Computed values

- m-hafnia, Nᵢ–Ti_Hf, charge +1, atom: O with 1 N at 1.44 Å, 2 Hf at 2.15 to 2.39 Å and 1 Ti at 2.17 Å, 1.4 Å from the defect: HSE06 ΔSCF on r²SCAN geometries (remark: such values missed their lab check) O 1s core-level shift relative to the same site in the perfect crystal 2.42 eV, O 1s XPS chemical shift vs. the mean of all oxygen sites in the defect-free crystal 2.16 eV